Calculated properties

| compound | space group | system | functional | remark | formation energy [eV] |
|---|---|---|---|---|---|
| Pt₉AuCu₂ | P4/mmm | V_{Pt}[0] (site 2 of 4), relative to the pure elements, supercell of 48 atoms | SOGGA | doubtful: it includes the strain energy of another functional's geometry | 2.16 |
| Ni₂B | Pnma | Oᵢ[0], 24-atom simulation cell, Ni-rich chemical potentials | LDA | doubtful: it includes the strain energy of another functional's geometry | -0.10 |
| PVS₄ | P-1 | Sᵢ[0], relative to the pure elements, supercell of 36 atoms | vdW-DF | doubtful: it includes the strain energy of another functional's geometry | 1.68 |
| GeCr2VSe6 | R3 | neutral V vacancy, 40-atom cell, from the pure elements | r²SCAN | - | 2.77 |
| Ca2Ga7Ge | P-4m2 | neutral Ga interstitial, 30-atom cell, from the pure elements | r²SCAN+D3(BJ) | doubtful: it includes the strain energy of another functional's geometry | 2.10 |
| Ba₃YSb₃ | C2/c | V_{Sb}[0] (next to 2 Y), relative to the pure elements, supercell of 28 atoms | PET-MAD-S 1.6 (machine-learned potential) | - | 3.87 |
| BaMgAu₂Ga | I-4m2 | Mg_{Au}[0], relative to the pure elements, supercell of 25 atoms | r²SCAN | - | 1.48 |
| HfZr₄Ag | P4/mmm | V_{Hf}[0], relative to the pure elements, supercell of 24 atoms | GGA-PBEsol | - | 2.27 |
| ZrFe₄Al₈ | I4/mmm | Zr_{Fe}[0], relative to the pure elements, supercell of 26 atoms | r²SCAN | doubtful | 2.51 |
| Ba3Sc2TaO9 | P-3m1 | neutral Ba vacancy (site 2 of 2), 30-atom cell, from the pure elements | GGA-PBEsol | - | 9.37 |
| Au₂Ag | I4₁/amd | V_{Au}[0] (next to 6 Ag and 6 Au), 24-atom simulation cell, Ag-rich chemical potentials | HSE | doubtful: it includes the strain energy of another functional's geometry | 0.76 |
| WTi₂SiC₄ | Pm | V_{W}[0] (site 2 of 2), relative to the pure elements, supercell of 32 atoms | GGA-PBEsol | - | 3.66 |
| RuRh₃Al₄ | Pmmm | V_{Al}[0] (next to 6 Al, 6 Rh and 2 Ru), relative to the pure elements, supercell of 32 atoms | r²SCAN | - | 4.05 |
| ordered In₀.₅Ga₀.₅N | Cc | V_{Ga}[0] (site 2 of 2), relative to the pure elements, supercell of 32 atoms | N12 | doubtful: it includes the strain energy of another functional's geometry | 6.97 |
| Y₂Ru₃Cu | R-3m | V_{Ru}[0], relative to the pure elements, supercell of 24 atoms | LDA | doubtful: it includes the strain energy of another functional's geometry | 1.94 |
| BaSn₂O₃ | C2 | Snᵢ[0], relative to the pure elements, supercell of 36 atoms | GGA-PBEsol | - | 2.27 |
| In₅GaSb₆ | P2 | V_{In}[0] (site 3 of 3), relative to the pure elements, supercell of 24 atoms | AM05 | doubtful: it includes the strain energy of another functional's geometry | 2.44 |
| Rh₅PtAl₆ | Cmmm | V_{Al}[0] (next to 6 Al, 1 Pt and 7 Rh), relative to the pure elements, supercell of 36 atoms | MACE-MPA-0 (machine-learned potential) | - | 2.20 |
| In₂Ga₂S₃Te | P3m1 | V_{In}[0] (site 1 of 2), relative to the pure elements, supercell of 32 atoms | r²SCAN+D3(BJ) | - | 3.70 |
| In5Ga3P4As4 | R3m | neutral P vacancy (site 1 of 4), 48-atom cell, from the pure elements | HSE | doubtful: it includes the strain energy of another functional's geometry | 3.03 |
| WMo₃Se₇Te | Pm | V_{Mo}[0] (next to 6 Se), relative to the pure elements, supercell of 24 atoms | rVV10 | - | 4.23 |
| TiTaCo2Al4 | P4mm | neutral Ti vacancy, 32-atom cell, from the pure elements | r²SCAN | - | 3.11 |
| Sr₂Pd₄PAs₃ | P-4m2 | Pd_{As}[0] (4-fold site), relative to the pure elements, supercell of 40 atoms | r²SCAN+SOC | doubtful: it includes the strain energy of another functional's geometry | 1.01 |
| Na₂AcYSe₄ | P2/m | V_{Se}[0] (next to 2 Ac, 3 Na and 1 Y), relative to the pure elements, supercell of 32 atoms | MACE-MPA-0 (machine-learned potential) | - | 3.98 |
| Ti₂PBi | P6₃/mmc | P_{Bi}[0], relative to the pure elements, supercell of 32 atoms | r²SCAN+D3(BJ)+SOC | doubtful: it includes the strain energy of another functional's geometry | -0.98 |
| SrMnBi₂ | C2 | V_{Mn}[0] (site 1 of 2), relative to the pure elements, supercell of 32 atoms | vdW-DF2 | doubtful: it includes the strain energy of another functional's geometry | -0.47 |
| VNi2Te3 | P21/m | neutral Te-on-Ni antisite (8-fold site), 24-atom cell, from the pure elements | LDA | doubtful: it includes the strain energy of another functional's geometry | 1.73 |
| Ti5VAlC3 | R3m | neutral V interstitial, 40-atom cell, from the pure elements | GGA-PBEsol | doubtful: the cells may differ in a second way, such as a distortion that only some of them made, so their differences needn't come from the stated change | 3.30 |
| Hf₆VSb₂ | P31m | Cᵢ[0], relative to the pure elements, supercell of 27 atoms | SCAN+rVV10 | doubtful: it includes the strain energy of another functional's geometry | -1.16 |
| PtNiAl₂ | I-4m2 | Al_{Pt}[0], relative to the pure elements, supercell of 36 atoms | OFR2 | doubtful: it includes the strain energy of another functional's geometry | 1.57 |
| Sr₂Pt₄PdGa₃ | P-4m2 | V_{Sr}[0], relative to the pure elements, supercell of 30 atoms | r²SCAN | - | 3.62 |
| La₂PdSi₃ | P6/mmm | V_{Pd}[0], relative to the pure elements, supercell of 24 atoms | r²SCAN+SOC | - | 2.36 |